With DFT-PBEsol, we obtain for GaHgCdCsSe₄ (C2) an atomic volume of 30.4 A^3/atom.